DFT results

compound	case	functional	remark	nearest-neighbor distance of Co [angstrom]
interstitial Co in Si-rich a-SiN:H (13 at.% H)	defect charge +1, energetically preferred site of each cell, arithmetic mean over cells	r2SCAN	this method missed its lab check; the glass is a bond-switching model	1.67
additional Co atom in phosphosilicate glass (PSG) containing one P atom for every eight Si atoms	defect charge +3, energetically preferred site of each cell, arithmetic mean over cells	r2SCAN	this method missed its lab check; the glass is a bond-switching model; charge or spin leaves the guest in some cells; an electronic state is unsure	1.78